Computed values

Crystal; System; Functional; Remark; Result
β-Si3N4(0001) with 6.0 NH2 and 6.0 NH per nm²; reaction N-H* + CoCp(CO)2 → N-Co(CO)2* + CpH (first ligand exchange), 1.50 nm² cell; HSE06-D3(BJ)//r2SCAN+rVV10 with a ωB97M-V cluster correction; r2SCAN+rVV10 missed its lab check on barriers; "activation barrier from the adsorbed state 2.59 eV; ETS relative to separated reactants 2.04 eV"
Ge(111) with one H bonded to every outermost Ge atom; "etch step (*Ge)GeI3 → *GeI + GeI2(g) (GeI2 leaving; once the site has reacted with 2 HI), lateral cell area of 1.25 nm²"; r2SCAN+rVV10; "this method missed its lab check on barriers; the saddle may be that of another motion"; "Ea 0.65 eV; Ea,reverse relative to an intermediate 0.48 eV; overall energy barrier, desorption included (largest energy rise from any state to any later state) 0.84 eV"
a-SiCN:H with 21 at.% H (modeled as Si₄₆N₃₂C₂₆H₂₈); reaction Si-C + H2 → Si-H + H-C of one molecule with one Si-C bond, for the bond with the lowest-energy transition state found; r2SCAN on r2SCAN+rVV10 geometries; "barely checked against measurements; the glass is a bond-switching model; this glass's gap and easiest reactions may be those of defects; probably about 0.2 eV too low, to judge by coupled cluster on molecules"; ETS − E(lowest state of the molecule beside the bond) 1.30 eV
silanol-terminated SiO₂(101) in the α-cristobalite structure, αOH = 4.9 OH/nm² (single silanols only); "reaction O-Fe(C5H5)* + N2H4 → O-Fe(NHNH2)* + CpH (co-reactant's ligand exchange; following O-H* + FeCp2 → O-Fe(C5H5)* + CpH; the grafted Fe is bonded to one O and one OH of the surface), 1.63 nm² slab cell"; r2SCAN+rVV10; "this method missed its lab check on barriers; a lower path may exist"; "activation barrier from the adsorbed state 1.44 eV; ETS relative to separated reactants 0.34 eV; reverse activation barrier measured from the adsorbed final state 0.68 eV; overall activation energy, largest rise from any state to a later one, with desorption included 1.84 eV"
hydroxylated monoclinic ZrO₂ (-111) with a bridging OH density of 4.5 nm⁻²; "reaction O-Zr(OMe)3* + H2O → O-Zr(OH)(OMe)2* + MeOH (co-reactant's ligand exchange; following O-H* + Zr(OMe)4 → O-Zr(OMe)3* + MeOH; the grafted Zr is bonded to two O of the surface), periodic cell with a 1.33 nm² cross section"; RPBE//r2SCAN+rVV10; "r2SCAN+rVV10 missed its lab check on barriers; a higher saddle may lie on the way; the barrier may be largely the molecule's release from another site"; "Ea (from the adsorbed state) 0.81 eV; TS energy relative to isolated reactants 0.33 eV; E(TS) − E(adsorbed products) 0.29 eV; overall activation energy (maximum energy increase from any state to any later state, including desorption) 0.81 eV"
H-precovered AlN(0001), reaction site excepted; reaction GaCl(g) + NH2* → NH(GaHCl)* (insertion in a surface bond) at a surface Al atom, three-quarters of the surface atoms H-terminated, an adjacent Al among them, A = 1.00 nm² per cell; HSE06-D3(BJ)//r2SCAN+rVV10; "not checked against measurements; a lower path may exist; the surface rearranged as it relaxed"; "activation barrier from the adsorbed state 2.67 eV; ETS relative to separated reactants 0.22 eV"
4H-SiC(0001), with one H on each top Si atom; etch step (*C)3Si• + COF2(g) → (*C)3SiF + COF(g) (the dangling bond taking F from COF2), 0.98 nm² cell; rev-vdW-DF2//r2SCAN+rVV10; "r2SCAN+rVV10 missed its lab check on barriers; on the hexagonally stacked one of this polytype's two terraces; semilocal DFT tends to lower or remove radicals' barriers"; "energy barrier from the adsorbed reactants to the transition state 0.70 eV; TS energy relative to isolated reactants 0.56 eV; E(TS) − E(adsorbed products) 1.93 eV; overall activation energy (maximum energy rise from any state to any later state, desorption included) 0.70 eV"
GaF3(01-12) at its fivefold site; "ligand transfer F* + BCl3 → Cl* + BFCl2, which hands Cl to a top Ga atom (originally bonded to 5 F; already with 1 Cl in place of as many F), 2.01 nm² cell"; rev-vdW-DF2//r2SCAN+rVV10; "r2SCAN+rVV10 missed its lab check on barriers; other bonds change too"; "activation energy from an intermediate 0.33 eV; transition state energy with respect to the separated reactants -0.69 eV; Ea,reverse relative to an intermediate 0.27 eV"
glassy Si₂N₂O; reaction Si-N + CH3OH → Si-OCH3 + H-N of one molecule with one Si-N bond, one reaction site picked for a low-lying product, bond length 1.74 Å, first shell of the attacked Si: 1 O and 3 N, of the leaving N: 3 Si at 115° and 121° to the bond; r2SCAN+rVV10; "barely checked against measurements; a learned potential made the glass; other bonds change too; probably about 0.2 eV too low, to judge by coupled cluster on molecules; includes the molecule's move from another atom, where it may react more easily; the attacked bond doesn't fully break"; ETS − E(lowest state of the molecule beside the bond) 1.69 eV
glassy As₂Se₃; reaction As-Se + NH3 → As-NH2 + H-Se of one molecule with one As-Se bond, attack on As bonded to 3 Se, cleaving one typical 2.41 Å bond to Se that bridges 2 As at 94°; r2SCAN+rVV10; "barely checked against measurements; a learned potential made the glass; other bonds change too; probably about 0.2 eV too low, to judge by coupled cluster on molecules; includes the molecule's move from another atom, where it may react more easily; a higher saddle may lie on the way"; ETS − E(lowest state of the molecule beside the bond) 1.87 eV
Si(111), with one H on each top Si atom; "etch step Cl2(g) → Cl (on a further Si) + Cl (on a further Si), with the surface's Si-Si and Si-Si parted, and Si-H formed (the first reaction of Cl2 near the Si-Si back bond of (*Si)2SiCl2; once the site has reacted with 1 HCl), 1.15 nm² cell"; rev-vdW-DF2//r2SCAN+rVV10; "r2SCAN+rVV10 missed its lab check on barriers; another bond may react more easily"; "intrinsic activation energy (relative to the adsorbed reactant) 0.54 eV; transition state energy with respect to the separated reactants 0.27 eV; activation energy of the reverse reaction 1.24 eV; largest cumulative energy rise between any state and a later one on the reaction pathway 0.54 eV"
clean AlAs(001)-c(4×4)β; reaction Si2H6(g) → SiH3* + SiH3* (dissociative adsorption) at the two atoms of one dimer (bare As and bare As), the dimer is the middle one of its block, 1.28 nm² cell; HSE06-D3(BJ)//r2SCAN+rVV10; r2SCAN+rVV10 missed its lab check on barriers; "Ea (from the adsorbed state) 1.81 eV; TS energy relative to isolated reactants 1.24 eV; overall barrier Eb (biggest climb from any state to a downstream state in the energy diagram) 1.81 eV"
otherwise clean GaN(11-20); "reaction N2H4(g) + H* → N2H3* + H2(g) (exchange with a surface group; the molecule's H atom bonds to the surface group's H atom, and the rest of the molecule stays on the surface) at a surface Ga atom, 1.14 nm² cell"; RPBE//r2SCAN+rVV10; not checked against measurements; "Ea (from the adsorbed state) 1.60 eV; TS energy relative to isolated reactants 0.41 eV; E(TS) − E(adsorbed products) 0.39 eV"
adsorbate-free bixbyite In₂O₃(111); "etch step *In + *OH + HF(g) → *In-F + H2O(g) (HF turning OH into H2O; once the site has reacted with 1 HF), periodic slab with a lateral area of 1.78 nm²"; HSE06-D3(BJ)//r2SCAN+rVV10; "not checked against measurements; the barrier may be largely the molecule's release from another site"; "energy barrier from the adsorbed reactants to the transition state 1.25 eV; TS energy relative to isolated reactants 0.07 eV; E(TS) − E(adsorbed products) 0.58 eV"
H/Si(001)-(2×1) with rebonded SB-type steps; reaction H* + H* → H2(g) (recombinative desorption) at the two atoms of the upper terrace's last dimer (Si-H and Ge-H), 4.73 nm² slab cell; HSE06-D3(BJ)//r2SCAN+rVV10 with a ωB97M-V cluster correction; r2SCAN+rVV10 missed its lab check on barriers; "Ea 2.44 eV; reverse activation barrier measured from the adsorbed final state 0.58 eV"
H-precovered InN(0001), reaction site excepted; "reaction Ga(CH3)3(g) + NH2* → NH(Ga(CH3)2)* + CH4(g) (exchange with a surface group; the two bonds swap partners) at a surface In atom, three-quarters of the surface atoms H-terminated, an adjacent In among them, A = 1.30 nm² per cell"; RPBE//r2SCAN+rVV10; "not checked against measurements; other bonds change too; the surface rearranged as it relaxed"; "Ea from the start of the path 2.02 eV; ETS relative to separated reactants 1.44 eV; reverse activation barrier measured from the adsorbed final state 1.46 eV"